Calculated properties

## prereactive complex in the gas-phase abstraction reaction of HfI4 with CH3 forming HfI3 and CH3I, doublet
ωB97X-D3(BJ) results
ΔS with respect to the free reactants at 298 K and 1 bar: -121.7 J/(mol K)
Hf–C distance for the extra bond between the two reactants: 2.92 Å
bond order (Mayer) of the additional Hf···C bonding interaction between the reactants: 0.29
Hirshfeld group charge Q of the atoms originating from the first reactant: -0.09 e
sum of atomic spin populations over the first reactant: 0.21

## reactant complex of the gas-phase abstraction Ru(EtCp)(dmpd) + CH3 → Ru(cyclo[C(CH2CH2)CHCHCHCH])(dmpd) + CH4, doublet; dmpd: 2,4-dimethylpentadienyl
ωB97X-D3(BJ) results
ΔS with respect to the free reactants at 298 K and 1 bar: -136.5 J/(mol K)
Ru–C distance for the extra bond between the two reactants: 2.08 Å
bond order (Mayer) of the additional Ru···C bonding interaction between the reactants: 0.99
Hirshfeld group charge Q of the atoms originating from the first reactant: 0.21 e
sum of atomic spin populations over the first reactant: 0.95

## intermediate in the gas-phase ligand metathesis NbBr5 + Al(CH3)2Cl → NbBr4Cl + Al(CH3)2Br, singlet, with both the old and the new bonds
ωB97X-D3(BJ) results
ΔS with respect to the free reactants at 298 K and 1 bar: -184.4 J/(mol K)
Hirshfeld group charge Q of the atoms originating from the first reactant: 0.09 e

## exit-channel complex of the protolysis Hf(CH3O)4(g) + HCl(g) → Hf(CH3O)3Cl(g) + CH3OH(g), singlet
ωB97X-D3(BJ) results
ΔS with respect to the free reactants at 298 K and 1 bar: -134.4 J/(mol K)
Hirshfeld group charge Q of the atoms originating from the first reactant: 0.11 e

## product complex (PC) for the ligand exchange MoO2F2(g) + Al(CH3)3(g) → MoO2(CH3)F(g) + Al(CH3)2F(g), singlet
ωB97X-D3(BJ) results
ΔS with respect to the free reactants at 298 K and 1 bar: -172.6 J/(mol K)
O–Al distance for the extra bond between the two reactants: 1.92 Å
bond order (Mayer) of the additional O···Al bonding interaction between the reactants: 0.54
Hirshfeld group charge Q of the atoms originating from the first reactant: -0.08 e

## the product complex of the gas-phase ligand exchange Ru(C2H5)Cp(CO)2 + AlCl3 → RuCpCl(CO)2 + Al(C2H5)Cl2, singlet
ωB97X-D3(BJ) results
ΔS with respect to the free reactants at 298 K and 1 bar: -167.1 J/(mol K)
Hirshfeld group charge Q of the atoms originating from the first reactant: 0.31 e

## reactant complex of the gas-phase reaction Ru(cyclo[CHCHCHCHN])(EtCp) + Si(NH2)4 → Ru(EtCp)(NH2) + Si(NH2)3(cyclo[NCHCHCHCH]), singlet; second reactant: a molecular model of an amino group; surface modeled: silicon nitride
ωB97X-D3(BJ) results
ΔS with respect to the free reactants at 298 K and 1 bar: -160.7 J/(mol K)
Hirshfeld group charge Q of the atoms originating from the first reactant: 0.04 e

## product complex of the gas-phase protolysis MoCp(CO)2(NO) + N2H4 → Mo(NH2NH)(CO)2(NO) + CpH, singlet
ωB97X-D3(BJ) results
ΔS with respect to the free reactants at 298 K and 1 bar: -178.7 J/(mol K)
Hirshfeld group charge Q of the atoms originating from the first reactant: 0.09 e

## reactant complex of the gas-phase oxidative addition Rh(hfac)(CO) + NH3 → RhH(hfac)(NH2)(CO), singlet; hfac: hexafluoroacetylacetonate
ωB97X-D3(BJ) results
ΔS with respect to the free reactants at 298 K and 1 bar: -156.2 J/(mol K)
Hirshfeld group charge Q of the atoms originating from the first reactant: -0.26 e

## product complex of the gas-phase silylation Sc(MeCp)3 + SiH4 → Sc(MeCp)2(SiH3) + MeCpH, singlet; MeCpH: 1-methylcyclopentadiene
ωB97X-D3(BJ) results
ΔS with respect to the free reactants at 298 K and 1 bar: -133.6 J/(mol K)
Hirshfeld group charge Q of the atoms originating from the first reactant: 0.27 e

## the product complex of the gas-phase ligand exchange WOF4 + SiH2Cl2 → WOClF3 + SiH2ClF, singlet
ωB97X-D3(BJ) results
ΔS with respect to the free reactants at 298 K and 1 bar: -146.3 J/(mol K)
Hirshfeld group charge Q of the atoms originating from the first reactant: -0.09 e

## the product complex of the gas-phase ligand exchange ZrCl4 + Al(CH3)3 → Zr(CH3)Cl3 + Al(CH3)2Cl, singlet
ωB97X-D3(BJ) results
ΔS with respect to the free reactants at 298 K and 1 bar: -147.3 J/(mol K)
Cl–Al distance for the extra bond between the two reactants: 2.30 Å
bond order (Mayer) of the additional Cl···Al bonding interaction between the reactants: 0.58
Hirshfeld group charge Q of the atoms originating from the first reactant: 0.02 e

## the product complex of the gas-phase ligand exchange MoOF4 + AlCl3 → MoOClF3 + AlCl2F, singlet
ωB97X-D3(BJ) (ωB97X-V for some structures) results
ΔS with respect to the free reactants at 298 K and 1 bar: -168.7 J/(mol K)

## encounter complex of Ru(CO)3 and CH3CH2I en route to the oxidative-addition product Ru(C2H5)I(CO)3 in the gas phase, singlet
ωB97X-D3(BJ) results
ΔS with respect to the free reactants at 298 K and 1 bar: -169.9 J/(mol K)
Hirshfeld group charge Q of the atoms originating from the first reactant: -0.25 e

## product complex of the gas-phase protolysis CoCp(CO)2 + CH3OH → Co(CH3O)(CO)2 + CpH, singlet
ωB97X-D3(BJ) results
ΔS with respect to the free reactants at 298 K and 1 bar: -174.6 J/(mol K)
Hirshfeld group charge Q of the atoms originating from the first reactant: 0.27 e

## exit-channel complex of the protolysis Rh(CH2CHCH2)(CO)2(g) + HCl(g) → RhCl(CO)2(g) + CH3CHCH2(g), singlet
ωB97X-D3(BJ) results
ΔS with respect to the free reactants at 298 K and 1 bar: -128.2 J/(mol K)
Hirshfeld group charge Q of the atoms originating from the first reactant: 0.30 e